First-principles data

* gas-phase reaction InF3(thf) → InF3 + THF, thf: tetrahydrofuran: a collision-limit estimate on PBE0-D3(BJ) (remark: not checked against measurements) log10 of an upper bound on the high-pressure rate constant in s⁻¹ (200 °C) 4.4, log10 of an upper bound on the high-pressure rate constant in s⁻¹ (300 °C) 6.7, log10 of an upper bound on the high-pressure rate constant in s⁻¹ (400 °C) 8.3
* gas-phase reaction YMe3 → YMe2 + Me: a collision-limit estimate on ωB97M(2)//PBE0-D3(BJ) (remark: not checked against measurements) log10 of an upper bound on the high-pressure rate constant in s⁻¹ (200 °C) -12.2, log10 of an upper bound on the high-pressure rate constant in s⁻¹ (300 °C) -7.0, log10 of an upper bound on the high-pressure rate constant in s⁻¹ (400 °C) -3.4
* gas-phase reaction WF5(SH) → WF5 + SH: a collision-limit estimate on PBE0-D3(BJ) (remark: not checked against measurements) log10 of an upper bound on the high-pressure rate constant in s⁻¹ (200 °C) -7.5, log10 of an upper bound on the high-pressure rate constant in s⁻¹ (300 °C) -3.0, log10 of an upper bound on the high-pressure rate constant in s⁻¹ (400 °C) 0.1
* gas-phase reaction [GaH2(OEt)]2 → 2 GaH2(OEt): a collision-limit estimate on PBE0-D3(BJ) (remark: not checked against measurements) log10 of an upper bound on the high-pressure rate constant in s⁻¹ (200 °C) -0.3, log10 of an upper bound on the high-pressure rate constant in s⁻¹ (300 °C) 3.2, log10 of an upper bound on the high-pressure rate constant in s⁻¹ (400 °C) 5.7
* the gas-phase reaction Cu(nacnac)(PMe3) → Cu(nacnac) + PMe3, nacnac: N,N'-dimethyl-2,4-pentanediiminato: a collision-limit estimate on PBE0-D3(BJ) (remark: not checked against measurements) log10 of an upper bound on the high-pressure rate constant in s⁻¹ (200 °C) 2.3, log10 of an upper bound on the high-pressure rate constant in s⁻¹ (300 °C) 5.1, log10 of an upper bound on the high-pressure rate constant in s⁻¹ (400 °C) 7.1
* gas-phase reaction MgCp(iBu) → MgCp + iBu: a collision-limit estimate on ωB97M-V//PBE0-D3(BJ) (remark: not checked against measurements) log10 of an upper bound on the high-pressure rate constant in s⁻¹ (200 °C) -10.5, log10 of an upper bound on the high-pressure rate constant in s⁻¹ (300 °C) -5.3, log10 of an upper bound on the high-pressure rate constant in s⁻¹ (400 °C) -1.7
* the gas-phase reaction Sb(NEt2)3 → Sb(NEt2)2 + NEt2: a collision-limit estimate on r2SCAN-D4//PBE0-D3(BJ) (remark: not checked against measurements) log10 of an upper bound on the high-pressure rate constant in s⁻¹ (200 °C) -0.9, log10 of an upper bound on the high-pressure rate constant in s⁻¹ (300 °C) 2.9, log10 of an upper bound on the high-pressure rate constant in s⁻¹ (400 °C) 5.6
* the gas-phase reaction [Al(iPr)3]2 → 2 Al(iPr)3: a collision-limit estimate on r2SCAN-D4//PBE0-D3(BJ) (remark: not checked against measurements; at the collision or kT/h limit) log10 of an upper bound on the high-pressure rate constant in s⁻¹ (200 °C) 13.0